Computed values

With DFT-HSE06, we obtain for La6GeSe5 [C2/m] an electronic density of states near the Fermi level (within about 0.4 eV) of 0.400 states/eV per atom.

Calculations on neutral antisite Ta on the Zr sublattice (TaZr) in Zr4TaN4 [I4/m] (36-atom cell) with DFT-r2SCAN yield an average outward relaxation of the first-neighbor shell around the defect of -0.045 angstrom and a maximum displacement of a host atom from its unrelaxed position of 0.055 angstrom.

Calculations on LiAgHgSnS3Te [P1] with DFT-PBEsol yield an isotropic shear modulus μ (Hill approximation) of 14.69 GPa, an isotropic Young's modulus in the Voigt–Reuss–Hill (VRH) scheme of 39.42 GPa, a highest zone-center phonon frequency of the computed cell of 368.9 1/cm, a mixing energy relative to Ag2HgSnS3Te and Li2HgSnS3Te in the Cm structure of -2.302 meV per atom, a ν_H of 0.342 and a polycrystalline longitudinal elastic wave velocity v_l of 3.348 km/s.

Calculations on β-technetium trichloride with r2SCAN+D3(BJ) yield a lattice parameter a of 6.057 angstrom, a b of 9.486 angstrom, a lattice parameter c of 6.255 angstrom, a theoretical density of 3.952 g/cc, an average nearest-neighbor distance ⟨d_NN⟩ of 2.360 angstrom and a ∠(a, c) of the conventional cell of 107.2 °.

With MACE-MPA-0 (machine-learned potential), we obtain for H-phase Ti2AlN a ΔH_f of -1.20 eV/atom.

With DFT-PBEsol, we obtain for a MgPb3S4(11-20) slab [R-3m] (6.1 Å film) an ionization potential of 4.63 eV.

Calculations on a (101)-oriented surface of Ag2CdI4 (silver cadmium iodide) [I-42m] (17.0 Å film) with DFT-HSE06 yield an average nearest-neighbor distance ⟨d_NN⟩ of 2.801 angstrom, a distance between the top and bottom atomic planes of the slab of 16.35 angstrom and a shortest interatomic distance d_min of 2.747 angstrom.

Calculations on Li2ScSbS4 [P2/m] with BLYP (remark: doubtful) yield a direction-averaged hole mass m_h (harmonic mean) of 0.358 m₀.

With DFT-HSE06, we obtain for a Ni8Cu3(100) slab [C2/m] (7.5 Å film) (remark: doubtful) a work function φ of 4.26 eV.

Calculations on Sr3SeTe2 [Immm] with HSEsol yield a computed minimum direct band gap of 3.010 eV.

Calculations on Ti3AgS6 [R-3] with DFT (LDA) (remark: doubtful: it includes the strain energy of another functional's geometry) yield a ΔH_f of -1.36 eV/atom.

Calculations on VNbMo2O10 [P4mm] with DFT-r2SCAN yield a lattice parameter a of 6.860 angstrom and a lattice parameter c of 4.063 angstrom.

With DFT-r2SCAN, we obtain for the (110) surface of Pt5PdCu4 [P4/mmm] (3.9 Å film) (remark: doubtful) an electronic density of states near the Fermi level (within about 0.2 eV) of 1.332 states/eV per atom.

With HSEsol, we obtain for a Sr4Cu2Al3(110) slab [C2/m] (15.5 Å film) an electronic density of states near the Fermi level (within about 0.2 eV) of 0.559 states/eV per atom.

Calculations on a neutral Cd vacancy (next to 2 Cl and 4 O) in Cd5B3O9Cl [Cm] (36-atom cell) with DFT-HSE06 yield a computed width of the largest electronic gap close to E_F of 3.157 eV, a computed E_gap (HOMO-LUMO) of 0.062 eV, a total magnetic moment per cell of 2 μB and a maximum spin magnetic moment on a single atom of 0.192 μB.

With evGW0@r2SCAN, we obtain for a Cu dopant on a Ta site (CuTa) in orthorhombic lanthanum tantalate (1 in 4) a computed width of the largest electronic gap close to E_F of 3.061 eV and a computed E_gap (HOMO-LUMO) of 1.491 eV.

With rev-vdW-DF2, we obtain for neutral antisite Se on the Sn sublattice (SeSn) (site 1 of 3) in Sn3Ge5Se2Te6 [Cm] (48-atom cell, from the pure elements) (remark: doubtful: it includes the strain energy of another functional's geometry) a ΔE_f of 1.52 eV.

Calculations on MoRh3Al2 [P4/mmm] with MACE-MPA-0 (machine-learned potential) yield a bulk modulus B_0 of 229 GPa.

Calculations on a neutral native Nb interstitial (Nb_{i}) in Nb2AuC [R-3m] (28-atom cell, from the pure elements) with PET-OMAD-S (machine-learned potential) yield a ΔE_f of 2.19 eV.

With DFT-PBEsol, we obtain for a neutral Ga vacancy (VGa) (site 6 of 6) in Ga6AlAs4Sb3 [Cm] (42-atom cell) a computed E_gap (HOMO-LUMO) of 0.000 eV.

Calculations on a neutral Sc vacancy (VSc) (site 1 of 2) in Y2ScInN4 [C2/m] (32-atom cell, from the pure elements) with DFT-PBEsol yield a ΔE_f of 9.12 eV.

Calculations on Sc6Mn3AlGa2C3 [C2/m] with DFT-r2SCAN yield a theoretical density of 4.650 g/cc, an average nearest-neighbor distance ⟨d_NN⟩ of 2.223 angstrom, a lattice parameter a of 9.773 angstrom, a b of 6.411 angstrom, a lattice parameter c of 7.400 angstrom and a ∠(a, c) of the conventional cell of 101.1 °.

Calculations on TaNb3Co8Ga4 [Pm-3m] with WC yield an electronic density of states near the Fermi level (within about 0.4 eV) of 0.491 states/eV per atom, a spin polarization P close to the Fermi level of 10.48 %, a maximum spin magnetic moment on a single atom of 0.971 μB, a magneto-crystalline anisotropy energy per atom (positive values indicate an easy axis) of 0.000 meV per atom, a magneto-crystalline anisotropy energy (MAE) per volume (positive values favour an easy axis) of 0.000 MJ/m³ and an orbital moment of the most magnetic element of 0.044 μB.

Calculations on an Ir dopant on a Pt site (IrPt) in Ra2ScPtO6 [Fm-3m] (1 in 4) with v2-sregTM yield a maximum spin magnetic moment on a single atom of 1.332 μB.